Pd5AuSb [P4/mmm] | MS-PBEl | E_f: -0.27 eV per atom
LaIrRhPt3 [Imma] | r2SCAN+rVV10 | E_f: -0.64 eV per atom
Zn2NF [I4_1/amd] | r²SCAN | E_f: -0.96 eV per atom
LiO2Br [Cmcm] | RPA@r2SCAN (remark: doubtful: it includes the strain energy of another functional's geometry) | E_f: -0.76 eV per atom